* Si3 Ti3 V2 (P6<sub>3</sub>/mcm), ion: V, by: vacancy, directions: 1: a learned potential (on structures that it relaxed and DFT didn't) migration barrier for V by vacancies along the easiest path, by a learned potential 1.93 eV